Calculated properties

r²SCAN gives CsNpF8 (P4/nmm, no. 129) an energy spacing of the two uppermost valence bands of 0.00 eV.